DFT results

We ran HISS on a Si dangling bond (backed by three O) with added CH3 near the interface of SiO2 on Si(001) (3.1 Å into the a-SiO2 from interface 1) (remark: one site in one model; shallow levels aren't counted; a lower structure may be missing) and found that its single stable charge state over the full range of E_F in the Si gap is 0.00 e.
When a Zn atom (neighbours O at 1.94, 1.98, 2.06 and 2.17 Å; nearest metal Zn at 2.72 Å; 5.45 Å from the defect) at an O vacancy holding one H (charge 0; as H on metal; the missing O was bonded to 1 Ga and 3 Zn; nearest metals Zn at 1.7 Å, Zn at 1.9 Å, Zn at 2.3 Å, Ga at 2.7 Å and Zn at 3.3 Å) in amorphous Ga-Zn oxide (Ga:Zn = 1:2) is calculated with HSE06 on r2SCAN geometries (remark: not checked against measurements; a learned potential made the glass; the isotropic part lacks core polarization; this form is never the stable one in HSE06), the a_iso(⁶⁷Zn) is 19.7 MHz, the ⁶⁷Zn hyperfine coupling A_xx (smallest-magnitude principal value) is 18.8 MHz, the ⁶⁷Zn hyperfine principal value (intermediate in magnitude) is 18.9 MHz and the principal ⁶⁷Zn hyperfine coupling constant of largest magnitude is 21.3 MHz.
When gaseous S(NH2)2 (name: diamidosulfur) is calculated with CCSD(T)//ωB97X-D3(BJ) (remark: not checked against measurements), the IE_v is 9.20 eV and the adiabatic ionization energy is 8.14 eV.
When a Ga atom (bonded to 4 O; 3.78 Å from the defect) at an O vacancy (charge +2; the missing O was bonded to 1 In, 1 Ga and 1 Zn; nearest metals Zn at 2.0 Å, In at 2.3 Å, Ga at 2.5 Å, Zn at 3.1 Å and In at 3.3 Å) in amorphous InGaZnO4 (cooled at 270 K/ps) is calculated with r2SCAN (remark: such values missed their lab check; a learned potential made the glass; the sign means little, as η is near 1), the quadrupole interaction constant C_Q of the ⁷¹Ga nucleus is -8.2 MHz and the quadrupolar asymmetry is 0.92.
When the gas-phase dissociation CHF2O⁻ → CHF2⁻ + O (parent molecule: difluoromethoxy radical) is calculated with ωB97M-V//ωB97X-D3(BJ) (remark: not checked against measurements), the D(0 K) is 7.25 eV.
When the gas-phase reaction Ge(NMe2)4 + H2S → Ge(NMe2)3(SH) + HNMe2 is calculated with transition-state theory on CCSD(T)//PBE0-D3(BJ) (remark: not checked against measurements; the barrier from the reactants' complex may be much higher), the log10 of the reaction frequency per molecule (s⁻¹) in 100 Pa of co-reactant at 200 °C is -5.6, the log10 of the reaction frequency per molecule (s⁻¹) in 100 Pa of co-reactant at 300 °C is -4.2 and the log10 of the reaction frequency per molecule (s⁻¹) in 100 Pa of co-reactant at 400 °C is -3.3.
When gaseous HfCp⁻ (triplet, anion of: (cyclopentadienyl)hafnium) is calculated with B2GP-PLYP-D3(BJ)//ωB97X-D3(BJ) (remark: spin-contaminated; more diffuse functions might bind the anion more), the electronic energy of the singlet state with respect to the triplet state is 0.06 eV.
We ran r2SCAN on Si vacancy in HfSi2 (space group Cmcm) (remark: not checked against measurements) and found that its pressure derivative of the migration enthalpy, ∂H_m/∂p, for hops along b is 4.3 Å³, its harmonic transition state theory (hTST) attempt frequency for jumps along b is 10 THz and its unstable-mode frequency (magnitude) at the saddle point for diffusion along the b axis is 4.7 THz.
When crystalline silicon (Fd-3m) with 7.7×10²⁰ cm⁻³ of tellurium impurities occupying 1.56% of the lattice sites (regularly spaced neutral dopants, constrained to the pristine r2SCAN cell, no SO coupling) is calculated with TASK on r2SCAN geometries (remark: the same calculation in HSE06 missed its lab check), the calculated shift in bandgap energy from the undoped to the doped crystal (host-like band edges) is -0.127 eV.
When the reaction CH3* + H* → CH4(g) (recombinative desorption) at two bonded surface atoms (Ga-CH3 and N-H) on otherwise clean GaN(10-10), with one Al atom in the nearest like top site that isn't bonded to the site (A = 1.32 nm² per surface cell) is calculated with rev-vdW-DF2//r2SCAN+rVV10 (remark: not checked against measurements), the E_rxn to fully separated products is 1.50 eV, the surface reaction energy excluding product desorption is 1.31 eV and the desorption energy of the volatile product is 0.19 eV.
When IrOI2 → IrI2 + O (gas phase) is calculated with PBE0-D3(BJ)//ωB97X-D3(BJ) (remark: not checked against measurements), the bond strength (BDE, 0 K) is 4.34 eV.
We ran r2SCAN+rVV10 on gallium-doped ZrO2 in the polar Pca2_1 phase, Ga on 6.25% of cation sites with compensating V_O on 1.56% of O sites ((111)-oriented film at +3% biaxial strain, single Zr30Ga2O63 special quasirandom structure) (remark: the polar phase is strongly distorted) and found that its effective coordination number of Ga is 4.9, its mean bond length around Ga is 1.965 Å, its effective coordination number of Zr is 6.4, its mean bond length around Zr is 2.141 Å, its effective coordination number of O is 3.2 and its mean bond length around O is 2.132 Å.
We ran RPBE on the asymmetric 27.8° grain boundary (2 -8 7)/(-10 4 1) (Σ13) in fcc Cu (remark: not checked against measurements; sensitive to the k-points) and found that its grain boundary energy is 0.67 J/m^2.
We ran ωB97M-V//ωB97X-D3(BJ) on the gas-phase dissociation nBuSH⁺ → CH3CH2CH2CH2S + H⁺ (parent molecule: 1-butanethiol) (remark: not checked against measurements) and found that its D(0 K) is 8.16 eV.
When the V(O)–V(Hf) center in monoclinic HfO2 (space group P2_1/c) (charge -3, spin 1/2, on the O site with 3 Hf at a mean 2.08 Å, about C1 symmetry, nucleus: O with 3 Hf at 2.05 to 2.11 Å, 2.11 Å from the atom with the most spin) is calculated with HSE06, the principal component of A(¹⁷O) with the smallest absolute value is -3.49 MHz, the principal component of A(¹⁷O) with the second-largest magnitude is -4.30 MHz, the ¹⁷O A-tensor eigenvalue of largest magnitude is -15.3 MHz and the core-polarization contribution to the ¹⁷O isotropic hyperfine coupling constant is 1.37 MHz.
When Ni2ScSi2 (space group I4/mmm) (grain-boundary-free, perfectly rough surfaces (p = 0), orientationally averaged) is calculated with RPBE + a Boltzmann size-effect model (remark: not checked against measurements; its bulk resistivity comes from a calculation that missed its lab check), the resistivity of a 5 nm wide square wire at 295 K is 38.6 μΩ·cm, the resistivity of a 10 nm wide square wire at 295 K is 28.2 μΩ·cm, the resistivity of a 20 nm wide square wire at 295 K is 23.0 μΩ·cm and the resistivity of a 50 nm wide square wire at 295 K is 20.0 μΩ·cm.
When gaseous TiO(OH) (name: hydroxooxotitanium) is calculated with ωB97M-V//ωB97X-D3(BJ) (remark: not checked against measurements; unsure, as CCSD(T) disagrees), the IE_v is 7.92 eV.
When hydrogen loss from adsorbed CH3CH2CH2 (CH3CH2CH2* → CH3CH2CH* + H*) on the Ni/Si-terminated NiSi(010) slab with bulk axes b < a < c is calculated with harmonic transition-state theory on rev-vdW-DF2 (remark: this method missed its lab check on barriers), the log10 of the forward rate constant in s⁻¹ at 200 °C is 0.9, the log10 of the forward rate constant in s⁻¹ at 300 °C is 3.1, the log10 of the forward rate constant in s⁻¹ at 400 °C is 4.6 and the log10 of the backward rate constant in site⁻¹ s⁻¹ at 300 °C and unit coverages is 1.6.
We ran scalar-relativistic r2SCAN on an isolated pair of neutral P and S atoms (lowest electronic state found, head-on collision, by centre-of-mass energy) (remark: not checked against measurements) and found that its apsis of the collision at 1000 eV is 0.4232 Å and its apsis of the collision at 3000 eV is 0.2573 Å.
We ran HSE06 on an O vacancy with added N near the interface of amorphous HfO2 on amorphous In3GaZn2O8 (0.1 Å into the amorphous HfO2 from interface 1) (remark: one site in one model; not checked against measurements) and found that its binding energy with respect to atomic N (positive = exothermic binding), q = 0 → 0 is 4.91 eV.
We ran ωB97M-V//ωB97X-D3(BJ) on the gas-phase dissociation Mo(EtCp)(CO)(NO) → Mo(CO)(NO) + EtCp (remark: not checked against measurements; the double hybrid and the other functionals disagree; a ground state's spin is unsure) and found that its bond strength (BDE, 0 K) is 4.59 eV.
We ran LAK on r2SCAN geometries on a Zn atom (bonded to 4 O; 2.56 Å from the defect) at interstitial H (charge +1; as a hydroxyl; nearest metals Zn at 2.4 Å, In at 2.5 Å, Ga at 2.5 Å, Ga at 2.5 Å and Zn at 2.6 Å) in amorphous In-Ga-Zn oxide (In:Ga:Zn = 2:1:2) (remark: such values missed their lab check; a learned potential made the glass) and found that its C_Q (e²qQ/h) of ⁶⁷Zn is -20.9 MHz.
When the gas-phase reaction Ir(acnac)3 → Ir(acnac)2 + acnac (acnac: 4-methylamino-3-penten-2-onato) is calculated with ωB97M(2)//PBE0-D3(BJ) (remark: not checked against measurements), the bond-breaking enthalpy at 298 K is 340.1 kJ/mol.
We ran HSE06 on the O(i)–H(i) center in 4H-SiC (polytype: 4H, defect charge: 0, total spin: 1/2, approx. defect point group: C1) (remark: this charge is never the stable one) and found that its net unpaired spin on all carbon atoms combined is 0.28 electrons, its net unpaired spin on all hydrogen atoms combined is 0.01 electrons, its net unpaired spin on all oxygen atoms combined is 0.01 electrons and its net unpaired spin on all silicon atoms combined is 0.69 electrons.
When Cl substituting for Ir at the Σ5 (310)[001] symmetric tilt grain boundary in CsCl-type IrAl (one solute atom per 0.85 nm²) is calculated with PBEsol (remark: not checked against measurements), the Rice-Wang strengthening energy per solute atom (positive = strengthening, negative = embrittling), solute left at its as-cleaved site is -3.39 eV.
When the reaction C=C + H2O → C(OH)-CH of one molecule with one C=C bond in a-C:H with 36 at.% H (modeled as C96H54) (at one 1.34 Å bond picked for a low transition state, with the attacked C bonded to 3 C, and the double bond's other C to 1 H and 2 C at angles of 116° and 128° to the bond) is calculated with rev-vdW-DF2 on r2SCAN+rVV10 geometries (remark: barely checked against measurements; the glass is a bond-switching model; probably about 0.2 eV too low, to judge by coupled cluster on molecules), the transition state energy E_TS (referenced to the free gas and pristine glass) is 1.41 eV and the barrier height from the molecule's lowest-energy configuration adjacent to the bond is 1.69 eV.
When Pb on Hf's site in HfZrO4 (space group P-1) (an ordered alloy) is calculated with r2SCAN with HSE06 band edges, the ZPL energy for hole capture by the -2 charge state is 2.93 eV, the lattice relaxation energy for hole capture by the -2 charge state is 0.84 eV, the average phonon energy ⟨ħω⟩ for hole trapping at a defect of charge -2 is 65 meV, the lower bound on the Huang–Rhys factor S for hole capture in charge state -2 is 12.8, the ΔE_b (classical, nonradiative hole capture, q = -2) is 1.30 eV and the full width at half maximum of the emission band at 300 K for hole capture at charge -2 is 0.60 eV.
When one NH3 molecule in amorphous SiC:H with a hydrogen content of 42 at.% (simulation cell Si40C44H60) (in the ring of 9 Si and 9 C atoms forming one cell's bottleneck, centred 1.17 Å from the nearest atom of the undisturbed network, closest approach 1.51 Å (H to H)) is calculated with transition-state theory on r2SCAN+rVV10 (remark: not checked against measurements; the glass is a bond-switching model; a lower path may be missing; uncertain by an order of magnitude or more; a real film may be far more permeable), the cell-specific log10 permeability (mol/(m s Pa), dilute gas, T = 25 °C) is -46.1, the cell-specific log10 permeability (mol/(m s Pa), dilute gas, T = 200 °C) is -34.9 and the cell-specific log10 permeability (mol/(m s Pa), dilute gas, T = 400 °C) is -29.2.
We ran scalar-relativistic LDA on a neutral Tc atom interacting with a neutral Bi atom in vacuum (lowest-energy state found, with respect to the isolated atoms) (remark: not checked against measurements; lacks spin-orbit coupling, which matters here) and found that its pair interaction energy at an interatomic distance of 1.2 Å is 129.1 eV, its pair interaction energy at an interatomic distance of 1.3 Å is 84.69 eV, its pair interaction energy at an interatomic distance of 1.4 Å is 55.38 eV, its pair interaction energy at an interatomic distance of 1.5 Å is 36.05 eV, its pair interaction energy at an interatomic distance of 1.6 Å is 22.59 eV and its pair interaction energy at an interatomic distance of 1.8 Å is 6.923 eV.
When the gas-phase dissociative ionization e⁻ + PMe2(NHtBu) → PMe(NHtBu) + CH3⁺ + 2 e⁻ is calculated with B2GP-PLYP-D3(BJ)//ωB97X-D3(BJ) (remark: not checked against measurements), the thermodynamic threshold (T = 0 K) is 12.62 eV.
We ran r2SCAN+rVV10//rev-vdW-DF2 on the reaction between surface-bound MoF5 and one hydrogen adatom that leaves MoF4 and HF adsorbed on the Si-terminated (10-11) face of hexagonal MoSi2 (remark: the same calculation in rev-vdW-DF2 missed its lab check; the surface itself rearranges) and found that its activation barrier from reactants adsorbed at infinite separation is 2.15 eV.
We ran r2SCAN+rVV10 on O adatom on freestanding monolayer WSe2 (at an adsorbate coverage of 0.66 per square nanometre) (remark: not checked against measurements) and found that its ΔE_ads (negative means binding) is -3.16 eV and its E_ads (vs. ½ O2) is -0.33 eV.